Simulation summary

formula; symmetry; functional; V/N [Å3/atom]
Sr2AgZn7; Amm2; r2SCAN+rVV10; 20.1